DFT results

When Ta4ZrNbW2Co4 (Amm2) (+1.5% biaxial strain in the (001) plane, other dimensions held) is calculated with r²SCAN+SOC, the electronic density of states near the Fermi level (within about 0.4 eV) is 0.896 states/eV per atom, the E_strain is 10.38 meV per atom and the average in-plane stress (tensile positive) is 6.882 GPa.
We ran PET-OMat-S (machine-learned potential) on Sr2ZnAgP2 (P-6m2, #187) and found that its bulk modulus is 53 GPa.
We ran DFT-r2SCAN on In2Ga5As7 (R3m, #160) (remark: doubtful: the gap is so narrow that the bands may be inverted) and found that its me* is 0.03 m₀.
When ordered Ti2In0.5Ga0.5 (C2/m, #12) is calculated with DFT-HSE06 (remark: without LO-TO splitting), the maximum zone-center phonon frequency (no LO-TO splitting) is 298 1/cm.